Relaxed structures from a DFT study of Si on Hf's site near the interface of monoclinic HfO2(001) on amorphous SiO2

They can include metastable forms and reference structures, such as a clean host or a free molecule. Learned potentials proposed many of the starting structures, and made any amorphous part.

A periodic cell (Hf99O356Si79, charge +1, net moment 1 μB), relaxed in HSE06:
534
Lattice="11.5873 11.5557 0 -11.3424 11.5557 0 0 0 26.6217" pbc="T T T"
O 0.523 4.09 0.021
O -0.973 1.831 0.09
O 2.903 8.648 0.081
O -3.511 8.829 0.087
O 7.934 8.834 0.115
O -8.014 11.317 0.079
O 3.452 11.328 0.1
O -0.844 13.382 0.113
O 0.646 15.632 0.06
O 2.997 20.19 0.089
O 1.213 6.75 0.238
O 1.293 18.289 0.217
O -5.176 15.702 0.304
O 6.307 15.689 0.338
O -1.827 5.321 0.532
O 0.61 9.317 0.503
O -8.558 13.847 0.484
O 2.911 13.855 0.53
O -1.713 16.852 0.527
O 0.708 20.86 0.504
O -3.879 11.809 0.615
O 7.584 11.814 0.643
O 5.47 7.011 0.74
Hf -5.774 11.411 0.669
Hf 5.698 11.407 0.679
O -6.019 7.003 0.758
Hf 3.565 6.762 0.913
Hf -1.448 9.03 0.98
Hf 3.655 18.329 0.956
Hf -1.345 20.568 0.973
Hf 0.791 2.218 1.177
Hf 0.908 13.793 1.225
Hf -3.684 4.472 1.273
Hf -3.591 16.056 1.261
Hf 9.262 12.334 1.41
Hf -2.226 12.36 1.411
Hf -6.607 14.73 1.363
Hf 4.855 14.739 1.406
Hf -9.058 10.091 1.542
Hf 2.412 10.105 1.536
Hf 0.134 5.591 1.573
Hf -4.656 8.004 1.641
Hf 0.238 17.144 1.587
O 3.614 4.887 1.737
Hf 6.819 7.99 1.683
O -10.142 11.865 1.77
O 1.315 11.865 1.792
O -3.037 14.251 1.825
O 3.752 16.454 1.778
O -5.609 9.729 1.879
O 5.835 9.726 1.895
O 8.462 14.239 1.853
O -0.727 18.908 2.013
O -0.749 7.414 2.125
O -5.85 12.993 2.341
O -1.343 10.697 2.408
O 10.121 10.685 2.4
O 5.599 13.006 2.38
O 0.895 3.793 2.465
O -3.704 6.175 2.469
O 1.021 15.336 2.547
O -3.619 17.73 2.475
O -8.178 8.347 2.565
O 3.268 8.35 2.555
O -0.612 1.742 2.727
O -2.856 8.661 2.693
O 8.604 8.67 2.725
O -0.519 13.301 2.744
O -7.602 10.945 2.776
O 3.838 10.954 2.798
O -5.07 15.583 2.834
O 1.796 17.82 2.82
O 1.664 6.236 2.877
O 6.457 15.574 2.859
O -1.175 5.084 3.165
O -7.784 14.36 3.176
O 3.659 14.405 3.233
O -1.039 16.669 3.226
O 1.206 9.701 3.257
O -3.2 12.121 3.287
O 8.294 12.131 3.304
O 1.363 21.277 3.253
O -5.567 7.572 3.478
O 5.852 7.571 3.494
Hf -2.051 6.92 3.645
Hf 2.615 4.516 3.663
Hf -6.632 9.334 3.742
Hf 4.839 9.35 3.749
Hf -11.101 11.548 3.664
Hf 0.338 11.568 3.653
Hf -4.219 13.852 3.688
Hf 7.32 13.86 3.726
Hf 2.731 16.171 3.7
Hf -1.873 18.524 3.714
Hf -7.385 12.576 4.043
Hf 4.1 12.613 4.032
Hf -0.528 3.322 4.113
Hf 1.804 7.942 4.061
Hf -2.815 10.307 4.082
Hf 8.671 10.303 4.106
Hf 1.879 19.484 4.129
Hf -5.173 5.694 4.188
Hf -0.506 14.918 4.158
Hf -5.098 17.243 4.207
O -9.389 12.267 4.429
O 2.056 12.338 4.413
O 4.205 5.415 4.524
O -4.801 10.013 4.455
O 6.649 10.04 4.453
O -2.505 14.593 4.517
O 4.443 16.929 4.495
O -2.54 3.085 4.573
O -0.129 19.101 4.567
O -0.243 7.138 4.795
O 1.378 3.425 4.91
O 10.547 10.558 5.047
O -5.475 12.852 5.031
O 5.986 12.891 5.035
O -3.253 5.937 5.122
O 3.567 8.217 5.132
O -0.908 10.512 5.05
O 1.41 15.187 5.102
O -3.183 17.497 5.117
O -7.828 8.244 5.152
O -0.323 1.488 5.339
O -2.454 8.377 5.324
O -7.071 10.705 5.344
O 4.372 10.699 5.348
O -0.2 13.012 5.33
O -4.766 15.334 5.385
O 6.776 15.336 5.42
O 2.186 17.623 5.413
O -2.4 19.94 5.371
O 1.835 6.007 5.527
O -0.736 4.684 5.861
Si 0.238 5.985 5.943
O 1.295 8.936 5.868
O -3.166 11.286 5.918
O 8.275 11.323 5.916
O -7.737 13.579 5.902
O 3.718 13.598 5.905
O 1.478 20.525 5.91
O -0.864 15.952 5.951
O -5.506 6.602 6.053
O 5.896 6.577 6.082
Hf 1.588 1.814 6.31
Hf -5.18 10.967 6.295
Hf 6.28 10.972 6.298
Hf 1.712 13.302 6.284
Hf -2.887 15.632 6.346
Hf -0.501 20.168 6.342
Hf -2.969 4.087 6.367
Hf -0.669 8.776 6.373
Hf 4.036 17.921 6.385
Hf 3.857 6.317 6.453
Hf -8.371 9.67 6.738
Hf 3.076 9.655 6.733
Hf -1.461 12.035 6.726
Hf 10.04 11.973 6.71
Hf -6.033 14.293 6.733
Hf 5.437 14.314 6.725
Hf -3.771 7.36 6.789
Hf 0.88 16.624 6.791
Hf -3.676 18.905 6.795
O 2.109 11.442 7.029
O -9.321 11.454 7.049
O 4.351 4.497 7.134
O -4.722 9.133 7.102
O 6.709 9.139 7.095
O -2.381 13.817 7.141
O 4.499 16.1 7.145
O 9.171 13.858 7.155
O -0.031 18.414 7.241
O -0.132 6.857 7.256
O -0.48 21.816 7.64
O 4.014 8.028 7.725
O -0.598 10.332 7.656
O -5.118 12.594 7.657
O 6.341 12.627 7.653
O 1.774 14.918 7.709
O -2.837 5.69 7.759
O -7.457 7.963 7.762
O -2.788 17.221 7.763
O 1.686 3.194 7.867
O -6.67 10.515 7.93
O 4.771 10.55 7.918
O 0.06 1.227 7.952
O -2.072 8.237 8.016
O 0.225 12.862 7.951
O -4.329 15.189 7.995
O 7.179 15.211 7.985
O 2.57 17.475 8.035
O -2.007 19.743 8.028
O 2.625 5.986 8.13
O 1.976 9.304 8.485
O 8.932 11.643 8.495
O -2.525 11.665 8.524
O 4.408 14 8.534
O 2.126 20.842 8.494
O -7.024 13.987 8.565
O -0.197 16.266 8.613
O -4.774 7.047 8.662
O 6.649 7.049 8.679
Hf 3.252 4.202 8.947
O -0.387 4.684 8.909
Hf -5.804 8.816 8.943
Hf 5.653 8.826 8.934
Hf -10.361 11.093 8.867
Hf 1.099 11.134 8.89
Hf 8.066 13.44 8.906
Hf -3.454 13.451 8.92
Hf 3.438 15.768 8.974
Hf -1.272 6.58 9.14
Hf -1.128 18.073 9.071
Hf 9.371 9.836 9.348
Hf -6.648 12.156 9.297
Hf 4.836 12.164 9.285
Hf 0.248 2.791 9.37
Hf -4.386 5.221 9.448
Hf -2.103 9.878 9.387
Hf 0.272 14.461 9.384
Hf -4.275 16.773 9.448
Hf 2.496 7.556 9.453
Hf 2.606 19.107 9.46
O -4.076 9.541 9.735
O 7.382 9.554 9.716
O -8.636 11.798 9.689
O 2.833 11.831 9.658
O -1.816 2.388 9.908
O 0.512 7.154 9.915
O -1.713 14 9.874
O -6.265 16.447 9.874
O 5.212 16.455 9.861
O 0.643 18.657 9.924
O -0.215 10.165 10.201
O 6.717 12.424 10.248
O -0.093 21.702 10.195
O -4.757 12.405 10.261
O 2.138 14.748 10.304
O 2.033 3.166 10.404
O -2.539 5.434 10.413
O -7.039 7.738 10.383
O 4.419 7.755 10.381
O -2.394 16.937 10.393
O -6.324 10.224 10.521
O 5.133 10.248 10.507
O -4.016 14.854 10.539
O 7.468 14.87 10.525
O 0.482 0.996 10.56
O 0.592 12.563 10.557
O 2.952 17.163 10.635
O 2.809 5.613 10.665
O -1.782 7.942 10.723
O -1.654 19.477 10.722
O -0.234 4.004 11.134
O 2.104 8.852 11.13
O -2.5 10.965 11.149
O 8.965 10.958 11.124
O -7.022 13.146 11.096
O 4.441 13.192 11.06
O 2.232 20.389 11.102
O -0.099 15.435 11.254
O -4.772 6.128 11.516
Hf 2.449 12.777 11.531
O -4.636 17.678 11.514
Hf -2.259 3.628 11.562
Hf 4.698 5.911 11.624
Hf -4.411 10.463 11.62
Hf 7.06 10.466 11.598
Hf -9.01 12.752 11.567
Hf -2.136 15.19 11.59
Hf 4.817 17.48 11.639
Hf 0.129 8.259 11.729
Hf 0.229 19.805 11.711
Hf -0.706 11.548 11.846
Hf 10.746 11.535 11.825
Hf -5.219 13.757 11.807
Hf 6.25 13.763 11.795
Hf -7.612 9.459 11.905
Hf 3.855 9.47 11.902
Hf 1.582 4.585 12.039
Hf 1.666 16.154 12.037
O 3.026 11.151 12.338
Hf -3.072 7.025 12.399
O -3.943 8.761 12.377
O 7.515 8.765 12.364
O -8.441 11.119 12.377
Hf -2.942 18.592 12.388
O -6.345 15.407 12.503
O 5.128 15.425 12.488
O 1.447 6.883 12.612
O 1.58 18.427 12.573
O -0.459 9.842 12.71
O -0.342 21.395 12.7
O -1.71 13.212 12.803
O 9.764 13.23 12.789
O 2.663 14.453 12.847
O 2.541 2.872 12.894
O -4.139 12.23 12.886
O 7.335 12.236 12.87
O -7.466 7.694 12.995
O 4.006 7.706 12.993
O -3.732 14.629 13.046
O 7.731 14.633 13.028
O -2.146 4.937 13.075
O -6.005 10.504 13.097
O 5.456 10.521 13.082
O -10.656 12.201 13.149
O -2.006 16.508 13.085
O -0.997 7.054 13.158
O 0.813 12.208 13.163
O -0.866 18.628 13.171
O 3.271 5.39 13.281
O 3.395 16.94 13.278
Si 4.118 14.675 13.545
O 0.419 4.718 13.603
Si 2.721 6.89 13.602
O -6.558 13.15 13.623
O 4.909 13.17 13.588
Si 8.374 13.273 13.639
Si -7.342 14.652 13.571
Si 2.828 18.434 13.596
Si -3.097 13.264 13.653
O 0.58 16.336 13.652
Si -0.9 5.563 13.918
Si -0.769 17.141 13.939
Si 5.157 11.622 14.232
O 1.603 9.826 14.275
Si -6.306 11.6 14.253
O 1.711 21.37 14.269
O -3.405 6.915 14.368
O -3.276 18.493 14.362
Si -10.645 11.276 14.467
Si 0.824 11.283 14.48
O 2.325 7.416 15.081
O -7.537 11.039 15.09
O -0.68 11.011 15.069
O 10.779 11.017 15.057
O 3.918 11.083 15.071
O -7.431 15.086 15.075
O 4.016 15.071 15.061
O 2.418 18.961 15.068
O -3.145 13.238 15.274
O 8.322 13.25 15.26
O -5.199 11.8 15.398
O 6.263 11.82 15.377
O -1.048 5.371 15.519
Si 1.629 8.807 15.549
O -0.945 16.936 15.535
Si 1.724 20.352 15.541
O -2.483 9.079 15.552
O 8.957 9.107 15.564
O -9.83 11.958 15.71
O 1.629 11.966 15.729
Si -3.234 7.644 15.779
Si -3.123 19.217 15.776
O 0.087 8.648 15.976
Si -1.107 9.759 16.019
O 0.179 20.197 15.958
Si -0.997 21.327 16.013
Si -4.448 12.939 16.246
Si 7.016 12.953 16.23
Si -8.572 11.12 16.309
Si 2.904 11.142 16.309
O -4.687 7.852 16.428
O 6.761 7.86 16.418
O 6.127 14.306 16.434
O -5.337 14.291 16.453
Si -6.725 15.14 16.512
Si 4.733 15.148 16.493
O -9.025 9.595 16.684
O 2.474 9.611 16.683
O 4.791 5.158 16.806
O 4.9 16.725 16.775
O -2.433 6.858 16.976
O -2.324 18.438 16.98
Si -1.202 5.821 17.063
Si -1.097 17.396 17.076
O -1.25 10.303 17.514
O 10.234 10.326 17.507
O -7.807 14.521 17.525
O 3.664 14.538 17.525
O 0.16 6.538 17.557
O -7.943 11.876 17.573
O 3.539 11.896 17.571
O 0.265 18.114 17.569
O -6.887 7.717 17.656
O 4.573 7.712 17.666
O -4.127 12.331 17.705
O 7.331 12.338 17.688
Si -5.376 8.315 17.794
Si 6.081 8.322 17.789
Si 4.204 6.154 17.944
O -5.129 9.898 17.881
O 6.317 9.908 17.874
Si 4.318 17.715 17.924
O 2.625 5.99 18.128
O 2.738 17.562 18.103
O -1.437 4.653 18.204
O -1.328 16.228 18.216
Si -8.27 13.246 18.38
Si 3.205 13.262 18.382
O 1.5 1.714 18.705
Si -4.425 11.083 18.725
Si 7.034 11.091 18.71
O 1.631 13.281 18.704
Si 1.201 6.357 18.769
Si 1.321 17.919 18.767
Si -1.4 10.586 19.081
Si 10.063 10.588 19.075
O -4.813 7.687 19.192
O 6.66 7.702 19.184
O 4.971 5.678 19.281
O 5.078 17.224 19.26
O -2.993 10.701 19.394
O 8.467 10.698 19.371
O -0.589 11.929 19.431
O 10.865 11.93 19.452
O 1.318 7.712 19.62
O 1.446 19.265 19.631
Si -0.753 4.369 19.679
O 0.652 5.173 19.72
O -7.372 13.278 19.703
O 4.1 13.295 19.707
Si -0.628 15.93 19.681
O 0.784 16.723 19.709
Si 0.512 13.024 19.849
Si 0.387 1.465 19.858
O -0.716 9.39 19.936
O -5.517 11.384 19.872
O 5.954 11.402 19.866
O -0.595 20.941 19.921
O -0.444 2.829 20.007
O -0.327 14.385 19.997
Si -5.336 6.428 20.055
Si 6.151 6.445 20.058
O -4.105 5.435 20.318
O -3.955 17.014 20.316
Si 0.729 8.911 20.496
O -9.644 10.116 20.459
O 1.825 10.113 20.458
Si 0.847 20.468 20.495
Si -6.523 12.336 20.689
Si 4.944 12.344 20.69
O -1.682 4.862 20.91
O -1.541 16.424 20.925
O -10.154 12.547 21.207
O 1.307 12.546 21.2
Si -3.145 5.006 21.54
O -6.006 6.82 21.487
O 5.488 6.838 21.494
O -5.506 13.269 21.512
O 5.955 13.265 21.534
Si -3.009 16.569 21.545
Si -9.264 11.227 21.587
Si 2.2 11.229 21.582
O -7.66 11.537 21.56
O 3.803 11.54 21.553
O 0.558 8.466 22.05
O 5.35 15.748 22.005
O -6.103 15.757 21.976
O 0.668 20.028 22.049
O -3.584 15.146 22.134
O 7.875 15.144 22.149
Si -5.085 14.558 22.36
Si 6.376 14.553 22.383
Si 5.044 5.703 22.556
Si 5.156 17.254 22.572
O -3.174 6.188 22.674
O -3.05 17.741 22.688
O -9.747 10.596 23.024
O 1.718 10.599 23.021
O 3.545 5.818 23.083
O 3.665 17.373 23.117
Si 0.757 9.319 23.404
Si 0.872 20.877 23.406
O -5.462 5.848 23.859
O -5.277 14.034 23.891
O 6.194 14.031 23.917
O -5.346 17.387 23.857
Si -4.068 6.616 23.969
O -0.678 9.787 23.962
Si -3.951 18.156 23.984
O -0.559 21.357 23.96
O -4.338 8.181 24.228
O 1.699 4.673 24.329
O 7.112 8.161 24.258
O -1.186 12.237 24.337
O 10.25 12.242 24.323
O -0.242 2.979 24.397
O -0.116 14.534 24.426
O 1.837 16.201 24.372
Si 3.212 5.158 24.529
O -3.17 10.416 24.492
O 8.283 10.398 24.499
O 1.347 8.393 24.594
O -7.807 12.969 24.567
O 3.66 12.991 24.598
Si 3.341 16.716 24.568
O 1.458 19.948 24.592
O -0.759 5.503 24.747
Si -1.642 10.752 24.802
Si 9.809 10.753 24.801
O -0.624 17.052 24.767
Si -6.535 13.976 24.876
Si 4.94 13.986 24.909
O -7.215 15.428 24.914
Si 0.325 4.353 25.037
O 4.277 15.444 24.953
Si 0.454 15.904 25.07
Si -0.379 1.608 25.188
Si -0.244 13.162 25.215
O -3.309 6.056 25.292
Si -4.18 9.415 25.277
Si 7.275 9.403 25.295
O -3.195 17.577 25.299
O 3.443 6.201 25.684
O -5.508 10.194 25.712
O 5.953 10.2 25.723
O -10.216 12.638 25.665
O 1.26 12.643 25.693
O 3.553 17.76 25.721
Si -1.776 6.213 25.771
Si -1.66 17.762 25.775
Si -8.573 12.639 25.957
Si 2.896 12.66 25.989
O -1.205 19.267 26.014
O -1.282 7.697 26.066
Si 1.404 8.22 26.19
Si 1.499 19.763 26.188
O -6.13 13.374 26.348
O -1.482 10.748 26.423
O 9.97 10.76 26.42
O 5.336 13.379 26.382
